DFT results

C substituting for Si in high-pressure clinoenstatite (MgSiO3) [C2/c] (8.33% C) was studied in r2SCAN (remark: doubtful: the cell isn't fully relaxed), where its calculated largest spacing between adjacent energy levels near the Fermi level equals 5.606 eV and its calculated energy gap between occupied and unoccupied states equals 5.606 eV. As measured, undoped MgSiO3 (enstatite, Pbca) has a band gap of 8.8 eV (300 K, normal-incidence specular reflectance). Substitutional arsenic on the aluminum site (As(Al)) in elpasolite-type AlF6NaRb2 (1/4 substitution) was studied in DD-PBE0, where its calculated largest spacing between adjacent energy levels near the Fermi level equals 9.445 eV and its calculated energy gap between occupied and unoccupied states equals 9.445 eV. Within HSEsol, monoclinic O7P2V [P21, no. 4] (remark: doubtful) is found to have a calculated largest spacing between adjacent energy levels near the Fermi level of 2.667 eV. Within DSH, a neutral vacancy on the tellurium sublattice (V(Te)) (site 5 of 7) in triclinic HgTe7Zn6 [P1, no. 1] (supercell of 28 atoms) is found to have a calculated largest spacing between adjacent energy levels near the Fermi level of 2.054 eV and a calculated energy gap between occupied and unoccupied states of 2.054 eV. A neutral vacancy on the selenium sublattice (V(Se)) (next to 3 Ba and 3 Ca) in hexagonal BaCa3Se4 [P63/mmc, no. 194] (supercell of 48 atoms) was studied in B3PW91 (remark: doubtful), where its calculated largest spacing between adjacent energy levels near the Fermi level equals 1.916 eV. Within HISS, a neutral interstitial oxygen atom (O(i)) in triclinic Cl2Cs [P-1, no. 2] (supercell of 30 atoms) (remark: doubtful: the step to a band edge, which was taken from another method's bands, may not hold here) is found to have a calculated largest spacing between adjacent energy levels near the Fermi level of 4.075 eV and a calculated energy gap between occupied and unoccupied states of 4.075 eV. Within DD-PBE0, ZnGeSn2O6 [R3] is found to have a calculated largest spacing between adjacent energy levels near the Fermi level of 2.349 eV and a calculated energy gap between occupied and unoccupied states of 2.349 eV. Substitutional indium on the aluminum site (In(Al)) (site 1 of 7) in monoclinic Al7AsGaN7 [Pm, no. 6] (1/14 substitution) was studied in HSE06, where its calculated largest spacing between adjacent energy levels near the Fermi level equals 0.434 eV and its calculated energy gap between occupied and unoccupied states equals 0.434 eV. A neutral vacancy on the sulfur sublattice (V(S)) (site 1 of 5) in monoclinic Mo2S5Se5W3 [Cm, no. 8] (supercell of 30 atoms) was studied in HSE06+D3(BJ), where its calculated largest spacing between adjacent energy levels near the Fermi level equals 1.113 eV and its calculated energy gap between occupied and unoccupied states equals 1.113 eV. Substitutional silver on the copper site (Ag(Cu)) in chalcopyrite copper gallium telluride [I-42d, no. 122] (x_Ag = 25%) was studied in HSE06, where its calculated largest spacing between adjacent energy levels near the Fermi level equals 1.228 eV and its calculated energy gap between occupied and unoccupied states equals 1.228 eV. Experimentally, CuGaTe2 (I-42d) has a band gap of 1.24 eV (300 K, p-type). Substitutional arsenic on the zinc site (As(Zn)) in orthorhombic ZnSiO3 (zinc metasilicate) [Ibam, no. 72] (1/8 substitution) was studied in DD-r²SCANH (remark: doubtful), where its calculated largest spacing between adjacent energy levels near the Fermi level equals 4.484 eV. Substitutional silicon on the nitrogen site (Si(N)) (6-fold site) in orthorhombic Mg5N4Zn [Pmmn, no. 59] (1/16 substitution) was studied in DD-RSH-CAM, where its calculated largest spacing between adjacent energy levels near the Fermi level equals 1.450 eV, its calculated energy gap between occupied and unoccupied states equals 1.450 eV, its total spin magnetic moment of the cell equals 1 μB and its highest spin moment of any atom equals 0.221 μB. Within PBEsol, a neutral interstitial helium atom (He(i)) in tetragonal AgLaOSe [P4/nmm, no. 129] (supercell of 32 atoms) is found to have a calculated largest spacing between adjacent energy levels near the Fermi level of 1.322 eV and a calculated energy gap between occupied and unoccupied states of 1.322 eV. hexagonal K6MnTe4 [P63mc, no. 186] was studied in HSE06+SOC, where its calculated largest spacing between adjacent energy levels near the Fermi level equals 2.256 eV, its calculated energy gap between occupied and unoccupied states equals 2.256 eV, its highest spin moment of any atom equals 4.472 μB and its maximum absolute local orbital moment equals 0.016 μB. Within PBEsol, orthorhombic Cu2GeSe4Sr [Ama2, no. 40] is found to have a calculated largest spacing between adjacent energy levels near the Fermi level of 0.674 eV and a calculated energy gap between occupied and unoccupied states of 0.674 eV. Within HSE06, a neutral cadmium antisite on the tellurium site (Cd(Te)) (site 1 of 2) in trigonal Cd4Se3Te [P3m1, no. 156] (supercell of 48 atoms) (remark: doubtful: the moment doesn't fit the electron count, so bands are partly filled on this k-mesh) is found to have a calculated largest spacing between adjacent energy levels near the Fermi level of 0.620 eV, a calculated energy gap between occupied and unoccupied states of 0.000 eV, a total spin magnetic moment of the cell of 1.5 μB and a highest spin moment of any atom of 0.143 μB.